Crystal  Symmetry  Case  Method  Isotropic component of the boron-11 hyperfine interaction [MHz]  b(¹¹B) (A∥ = a + 2b) [MHz]  Voronoi spin population of the atom [electrons]
cubic boron nitride  F-43m, No. 216  point defect Cr<sub>B</sub>, charge -1, spin 2, about Cs symmetry, nucleus: B with 4 N at 1.50 to 1.59 Å, 2.59 Å from the atom with the most spin  DD-PBE0 on HSE06 geometries  2.34  1.25  0.013